Calculated properties

According to scalar-relativistic r2SCAN, a two-atom system of uncharged Ti and La in free space (sign convention: + for a positive La end, state: lowest found) has a permanent dipole moment (PDM) at R = 2.2 Å of 2.73 D. According to transition-state theory on rev-vdW-DF2//r2SCAN+rVV10, the reaction Cl* + SiHCl3 → H* + SiCl4 on dimerized Si(100)-(2×1) surface saturated with one Cl atom per dimer atom (surface cell area 1.18 nm², p = 10 Pa) (remark: this method missed its lab check on sticking probabilities) has a log10 of the site-normalized net reaction rate in s⁻¹ at 150 °C, with competing channels neglected of -20.1, a log10 of the site-normalized net reaction rate in s⁻¹ at 250 °C, with competing channels neglected of -16.3, a log10 of the site-normalized net reaction rate in s⁻¹ at 350 °C, with competing channels neglected of -13.7 and a log10 of the site-normalized net reaction rate in s⁻¹ at 450 °C, with competing channels neglected of -11.8. At the rev-vdW-DF2 level, the band of the O-H stretch of weakly hydrogen-bonded OH bonded to Si (one mode per cell) at the reacting site before the step O-H* + O-Hf(NEtMe)3* → (O)2Hf(NEtMe)2* + HNEtMe (earlier: Hf(NEtMe)4 binds at O-H and loses NEtMe as HNEtMe) on a-SiO₂ terminated by OH at an areal density of 4.1 nm⁻² (A_cell = 1.5 nm²) (remark: not checked against measurements; one small patch, and a learned potential made the glass) shows a surface-normal component of the infrared intensity per cell of 5.6 km/mol. According to harmonic transition-state theory on optB88-vdW//rev-vdW-DF2, the reaction NH* + O* → OH* + N* on Si-terminated NiSi₂(111) (remark: the same calculation in rev-vdW-DF2 missed its lab check on barriers; a lower minimum than the products' lies just after the saddle) has a log10 of the reverse reaction rate per site in s⁻¹ at unit coverages and 300 °C of 12.0. At the RPBE//r2SCAN+rVV10 level, the reaction HF(g) → HF(surface, split or whole) on initially clean α-MoO₃(010) surface after adsorption of 5.4 HF molecules per nm² (A = 1.29 nm² per surface cell) (remark: not checked against measurements; a rebuilt layer, which a real surface needn't reach; the slab may be too thin) shows an average reaction energy from zero to this coverage of -0.22 eV and a mean energy change of the reaction on going from 3.1 nm⁻² to this coverage of -0.34 eV. According to ωB97X-D3(BJ), gaseous MgCp(NHMe) (name: (cyclopentadienyl)(methylamido)magnesium) has a magnesium–carbon distance (centre to ligand) of 2.311 Å, a d(Mg–N) of 1.894 Å and a ∠(Cp_cent–Mg–N) of 179 degrees. According to HISS, a near-interface N-Ga3 dangling bond for Al2SiO5 on GaN(0001) (1.2 Å from the Al2SiO5/N-face GaN(000-1) interface (interface 2), on the GaN side) (remark: one site in one model; the same calculation in HSE06 failed its lab check on Si and SiC) has a spacing of the (q/q−1) and (q+1/q) charge transition levels, U_eff = ε(q/q−1) − ε(q+1/q), at q = 0 of 0.72 eV. At the harmonic transition-state theory on rev-vdW-DF2 level, the reaction Ni(CH3CH(CH3)NCHCHNC(CH3)CH3)(iPr-dad)* → Ni(iPr-dad)* + CH3CH(CH3)NCHCHNC(CH3)CH3* on Ni/Si-terminated NiSi(111) (iPr-dad: 1,4-diisopropyl-1,4-diazabutadiene) (remark: this method missed its lab check on barriers; the surface itself rearranges; close to its periodic image, so may depend on the cell's size; the barrier may be far too high, as the path may not begin at the reactant's lowest pose; no saddle was found on the path) shows a log10 of the reverse reaction rate per site in s⁻¹ at unit coverages and 300 °C of -8.7. At the HSE06-D3(BJ)//r2SCAN+rVV10 level, the reaction [C5H7O2]* + Ru(dmbd)(CO)3 → [C5H7O2]Ru(dmbd)(CO)2* + CO (Ru(dmbd)(CO)3 = tricarbonyl(2,3-dimethylbutadiene)ruthenium) at a full inhibitor layer of acetylacetone (enol) (bound by Hacac + NH2* → C5H7O2* + NH3; 3.4 per nm²), less one molecule per cell, on a-Si₃N₄ with an areal density of 4.3 per nm² for NH₂ and 4.3 per nm² for NH (slab cell with a surface area of 1.16 nm²) (remark: not checked against measurements; its edge-sharing tetrahedra may be unusually reactive; one patch of a glass that a learned potential made; the slab has a lower form) shows a final-state energy with products adsorbed, relative to reactants at infinite separation of 0.60 eV and a ΔE, separated reactants → separated products of 0.78 eV. According to RPBE//r2SCAN+rVV10, the reaction AsH3(g) → AsH2* + H* (dissociative adsorption) at the two atoms of one dimer (bare Si and bare Si) on clean (2×1)-reconstructed Si₀.₇₅Ge₀.₂₅(001) under −1.0% epitaxial strain, matched to Si (lateral cell area of 2.36 nm²) (remark: r2SCAN+rVV10 missed its lab check on barriers; one random arrangement of the alloy) has an activation barrier relative to the adsorbed state of 0.58 eV, a transition state energy with respect to the isolated reactants of 0.18 eV and a reverse activation energy of 1.97 eV. According to LAK, tetragonal LiCu₂P₂ [#139] (r²SCAN geometry) has a ⟨v_F⟩ of 8.24 ×10⁵ m/s. At the PBE0-D3(BJ) level, the gas-phase reaction ZrCl3(OtBu) → ZrCl3 + OtBu shows a d_reactant(Zr-O), leaving ligand of 1.856 Å, a Σ(Wiberg-Mayer bond orders) to the leaving ligand of 1.21, an inverse compliance constant of the breaking bond of 472 N/m, a sum of Bader atomic charges over the leaving ligand in the reactant of -0.52 e and a bond snapping energy (electronic, unrelaxed fragments) of 521 kJ mol⁻¹. According to rev-vdW-DF2, SiCl₃N(CH₃)₂_ad → SiCl₂N(CH₃)₂_ad + Cl_ad on δ-Ni₂Si (100) (Ni-terminated, axes b < a < c) (remark: this method missed its lab check) has an E_a from the adsorbed reactant of 0.33 eV and an apparent activation barrier, referenced to the gas-phase reactant of -1.11 eV. According to r2SCAN with semicore states, a Zn atom (bonded to 4 O at 1.92 to 2.03 Å) (the lower in coupling of 2 such) in a-InGaZnO₄ (low density, 5.53 g/cc) (defect-free, melt-quenched sample 2) (remark: such values missed their lab check; a learned potential made the glass) has a ⁶⁷Zn quadrupolar coupling constant C_Q of -15.6 MHz. At the HSE06 level, wurtzite AlN with Sc on 50% of the cation sites (stress-free, one quasi-random Al24Sc24N48 cell, single domain) shows a 33 component of the piezoelectric strain tensor d of 137.1 pm/V, a 31 component of the piezoelectric strain tensor d of -44.8 pm/V, a 15 component of the piezoelectric strain tensor d of -0.9 pm/V and an effective piezoelectric coefficient d33,f of a clamped film along c of 32.38 pm/V. According to r2SCAN+rVV10, rock salt GaN with Mg on 12.5% of the cation sites and Si on 12.5% of the cation sites (stress-free, one quasi-random Ga36Mg6Si6N48 cell) has a Ga effective coordination number of 5.8, a mean bond length around Ga of 2.094 Å, a Si effective coordination number of 5.8, a mean bond length around Si of 1.938 Å, a Mg effective coordination number of 5.9 and a mean bond length around Mg of 2.164 Å. According to DD-PBE0 on r2SCAN+rVV10 geometries, perovskite GdScO3 ((001) film at -2% biaxial strain, space group P21/m) (remark: not checked against measurements; 4f levels left out) has a theoretical band gap of 6.54 eV. At the ωB97M-V//r2SCAN+rVV10 level, the reaction O-H* + HfCp(NMe2)3 → O-Hf(C5H5)(NMe2)2* + HNMe2 (HfCp(NMe2)3 = (cyclopentadienyl)tris(dimethylamido)hafnium) at a full inhibitor layer of butylphosphonic acid (bound by BuPO3H2 + OH* → PC4H10O3* + H2O; 3.3 per nm²), less one molecule per cell, on a-HfO₂ with an OH site density of 6.7 sites/nm² (slab cell with a surface area of 1.19 nm²) (remark: not checked against measurements; one patch of a glass that a learned potential made) shows a final-state energy with products adsorbed, relative to reactants at infinite separation of -1.48 eV and a ΔE, separated reactants → separated products of -1.51 eV. At the transition-state theory on r2SCAN-D4//PBE0-D3(BJ) level, the gas-phase reaction Ge(NHMe)4 → GeH(NHMe)3 + HN=CH2 (remark: not checked against measurements) shows a log10 k_uni (s⁻¹) in the high-pressure limit at 200 °C of -19.0, a log10 k_uni (s⁻¹) in the high-pressure limit at 300 °C of -13.4 and a log10 k_uni (s⁻¹) in the high-pressure limit at 400 °C of -9.4. According to ωB97M-V//ωB97X-D3(BJ), the breakup of the free negative ion ICl⁻ into atomic iodine and Cl⁻ (remark: not checked against measurements) has a dissociation energy (T = 0 K) of 0.94 eV. At the PBE0-D3(BJ) on r2SCAN+rVV10 geometries level, the reaction Al-N + HBr → Al-Br + H-N of one molecule with one Al-N bond in AlN in non-crystalline form (at one 2.06 Å bond picked as typical, with the attacked Al bonded to 4 N, and the leaving N to 5 Al at angles of 90°, 96°, 110° and 154° to the bond) (remark: a learned potential made the glass) shows a theoretical gamma-point energy gap of the simulation cell before exposure to the molecule of 4.14 eV. According to r2SCAN ΔSCF on r2SCAN+rVV10 geometries, a C atom (bonded to 3 H and C; one of 2 alike) of intact adsorbed AlMe2(OiPr) on pristine RuAl(110) (adsorption density 1.00 nm⁻²) (remark: not checked against measurements; at best metastable, as a reacted form is lower) has a core-level C 1s binding-energy shift (relative to C bonded to 3 H and C in gaseous AlMe2(OiPr), after adding the adsorbate-free surface's work function) of -0.92 eV, an initial-state part of the C 1s shift (relative to C bonded to 3 H and C in gaseous AlMe2(OiPr), after adding the adsorbate-free surface's work function) of 1.58 eV and a final-state (screening) part of the C 1s shift (relative to C bonded to 3 H and C in gaseous AlMe2(OiPr), after adding the adsorbate-free surface's work function) of -2.50 eV. According to PBEsol, Sc/Ta-codoped Hf₀.₅Zr₀.₅O₂ in the antipolar Pbca phase, 6.25 cation% Sc and 6.25 cation% Ta (0 GPa, Hf₁₄Zr₁₄Sc₂Ta₂O₆₄ quasirandom supercell, single configuration) (remark: not checked against measurements) has a shortest edge length of the pseudo-cubic unit cell of 4.992 Å, an intermediate-length cell edge in the pseudocubic setting of 5.048 Å and a long-axis lattice parameter of the pseudocubic cell of 5.220 Å. According to r2SCAN with HSE06 band edges, interstitial Ta in B4C [Cm] (remark: a lower state may be missing; spin-orbit coupling matters here, and is left out; less sure for a partly filled d or f shell; a charge may not be stable; the host's gap may be too narrow) has a (+/0) charge transition level above the VBM of 2.35 eV, a (+/0) charge transition level below the CBM of 1.45 eV, a (0/-) charge transition level above the VBM of 2.44 eV and a (0/-) charge transition level below the CBM of 1.36 eV.